Calculated properties

We ran SG4 on Zr<sub>2</sub>RuRh [Fm-3m] (remark: without LO-TO splitting) and found that its top zone-centre optical mode is 209 1/cm.
When antiperovskite Ni<sub>3</sub>CuN is calculated with DFT (PBEsol) (remark: without LO-TO splitting), the top zone-centre optical mode is 586 1/cm.